## In4SSeTe4 (Pm)
r2SCAN+D3(BJ) results
mean distance from the In site to its 6 nearest neighbours: 2.967 Å